| Crystal | Space group | Case | Functional | Remark | Result |
|---|---|---|---|---|---|
| clean Si(100)-p(2×2) buckled-dimer surface after addition of 8.5 F atoms per nm² | - | recoil ejection of F from the surface, outermost F atom with 1 F-Si bond to the surface, recoil along the outward surface normal, 1.18 nm² cell, 0 K | r2SCAN molecular dynamics | this method missed its lab check on differences between elements' cohesive energies | minimum recoil energy for ejection 6.70 eV; threshold recoil energy divided by the unrelaxed removal energy 1.17 |
| fluorine substituting for oxygen in amorphous indium zinc oxide with In:Zn = 1:3 | - | mean over sites, Fermi level at the conduction band minimum, against ½F₂ and ½O₂ | HISS | a learned potential made the glass; not checked against measurements; some sites trap no further electrons | E_f (q = +1) -0.77 eV |
| the reaction CH2C(N)NH* → CH2C(N)N* + H* on Ni/Si-terminated NiSi(111) | - | - | rev-vdW-DF2 | not checked against measurements | reaction energy at infinite separation of the adsorbed species 0.07 eV |
| amorphous ternary oxide containing gallium and zinc in a mole ratio of 1 to 2 | - | O atom (bonded to 4 Zn; to 1 Ga and 2 Zn without the defect; 3.77 Å from the defect) at an O vacancy holding one H (charge -1; as H on metal; the missing O was bonded to 2 Ga and 2 Zn; nearest metals Ga at 1.8 Å, Zn at 2.6 Å, Zn at 2.8 Å, Zn at 3.3 Å and Zn at 3.4 Å) | r2SCAN | not checked against measurements; a learned potential made the glass; metals trap two of the electrons, and in HSE06 such forms are almost never as stable as charge +1; includes a lasting rearrangement of the glass; without the cell's charged background, about 0.2 eV higher per unit of positive charge; with the core hole its sign may differ | O 1s XPS binding energy shift (initial-state approximation) referenced to the mean of all O sites in the defect-free film -0.72 eV; initial-state O 1s core-level binding energy shift relative to the same atom in the defect-free structure -0.62 eV |
| SiO₂/Si₀.₇₅Ge₀.₂₅(110) strained to Si | - | Si atom (bonded to 2 Si at 2.35 to 2.38 Å and 1 Ge at 2.39 Å; 2.1 Å from the defect's centre; 4.8 Å into the Si0.75Ge0.25 from the interface) at a Si vacancy (charge -2; 4.5 Å into the Si0.75Ge0.25 from the interface) in a stack | HSE06 ΔSCF | atoms' shifts narrowly missed their lab check; one small model of the interface; the frozen core made Si's shifts 12% too large in test molecules | Si 2p binding energy shift referenced to the average in the interior of defect-free Si₀.₇₅Ge₀.₂₅ -1.12 eV |
| HfCp2Me2 adsorbed on β-Si3N4(0001) with 6.0 F and 6.0 NH per nm² | - | coverage 0.67 per nm², reacted: split into HfC11H13F (with F from the surface, unbound) and CH3 (on Si), 1 Hf-C bond opened | rev-vdW-DF2//r2SCAN+rVV10 | not checked against measurements; other products may be lower | reactive adsorption energy from the gas (negative if exothermic) -1.41 eV |
| anatase TiO2 | I41/amd | Y on Ti's site | r2SCAN | this charge state isn't settled | closest yttrium–oxygen distance, charge state +3 2.05 Å; Δr(Y) from the lattice site, q = +3 0.60 Å; closest yttrium–oxygen distance, charge state +2 2.09 Å; Δr(Y) from the lattice site, q = +2 0.12 Å; closest yttrium–oxygen distance, charge state +1 2.10 Å; Δr(Y) from the lattice site, q = +1 0.15 Å |
| amorphous HfO₂ with 6.7 OH/nm² | - | MoCl5 adsorbed on a full inhibitor layer of acetic acid (bound by AcOH + OH* → C2H3O2* + H2O; 6.7 per nm²), supercell area of 1.19 nm² | transition-state theory on rev-vdW-DF2//r2SCAN+rVV10 | not checked against measurements; one patch of a glass that a learned potential made; with estimated vibrations | activation energy of non-dissociative desorption at 400 °C (Arrhenius) 1.12 eV; log10 of the rate constant for non-dissociative desorption in s⁻¹ at 250 °C 8.2; log10 of the rate constant for non-dissociative desorption in s⁻¹ at 400 °C 10.7; log10 of the rate constant for non-dissociative desorption in s⁻¹ at 550 °C 12.2 |